Calculated properties

Y2SiMoO8 in I-4, No. 82, on the lattice of Y2GeMoO8
functional: CHGNet 0.3.0+D3(BJ) (machine-learned potential)
minimum optical phonon frequency ω_min at the Γ point (imaginary modes negative): -91.04 cm⁻¹

AlCsTe2 in C2/c, No. 15
functional: optPBE-vdW
calculated electronic band gap: 2.00 eV

AlPtSi in F-43m, No. 216, on the lattice of PtGaSi
functional: vdW-DF-cx
calculated electronic band gap: 0.00 eV

AgHf5 in P4/mmm, No. 123
functional: HISS
calculated electronic band gap: 0.00 eV

Ga2SeS in R3m, No. 160, +2% biaxial strain in the (0001) plane
functional: r2SCAN+D3(BJ)
calculated minimum direct energy gap: 1.308 eV

AlIn3P2As2 in P3m1, No. 156, -4.5% uniaxial strain along [1-100]
functional: HSE06 hybrid DFT
minimum optical phonon frequency ω_min at the Γ point (imaginary modes negative): 38.27 cm⁻¹

Mg2Be2SeTe3 in R3m, No. 160
functional: HSE06 hybrid DFT
remark: without LO-TO splitting
top zone-centre optical mode: 522 cm⁻¹

AlHfZrC in P-3m1, No. 164
functional: DFT (PBEsol)
resistivity ρ at 300 K: 16.8 μΩ cm